{"compound": "tetragonal Rh3CuAl2", "space_group": "P4/mmm, tetragonal", "system": "substitutional tin impurity at the aluminum site (SnAl), sublattice concentration 1/8", "method": "HSE12s", "density of states within about 0.4 eV of the Fermi level [states/eV per atom]": 0.300}
{"compound": "orthorhombic RuWO5", "space_group": "Pmma, orthorhombic", "system": "neutral ruthenium antisite on the tungsten site (RuW), supercell of 28 atoms", "method": "r2SCAN+rVV10", "density of states within about 0.4 eV of the Fermi level [states/eV per atom]": 0.365}
{"compound": "cubic AuCu4In", "space_group": "F-43m, cubic", "system": "neutral vacant copper site (VCu), supercell of 24 atoms", "method": "GGA-PBEsol", "density of states within about 0.4 eV of the Fermi level [states/eV per atom]": 0.339}
{"compound": "tetragonal CaZn4Al2", "space_group": "I4/mmm, tetragonal", "system": "neutral vacant zinc site (VZn), supercell of 28 atoms", "method": "MS-PBEl", "density of states within about 0.4 eV of the Fermi level [states/eV per atom]": 0.341}
{"compound": "monoclinic Ti3Sn6S6P2Se10", "space_group": "Cm, monoclinic", "system": "mid pair", "method": "r2SCAN+D3(BJ)", "density of states within about 0.4 eV of the Fermi level [states/eV per atom]": 0.372}
{"compound": "tetragonal RhPtCu6", "space_group": "P4/mmm, tetragonal", "system": "substitutional palladium impurity at the rhodium site (PdRh), sublattice concentration 1/4", "method": "HSE", "density of states within about 0.4 eV of the Fermi level [states/eV per atom]": 0.365}
{"compound": "ZrAgAl", "space_group": "P63/mmc", "method": "DFT-LDA", "density of states within about 0.4 eV of the Fermi level [states/eV per atom]": 0.772}
{"compound": "tetragonal Pd3PtCd2", "space_group": "P4/mmm, tetragonal", "method": "MS-B86bl", "density of states within about 0.4 eV of the Fermi level [states/eV per atom]": 0.763}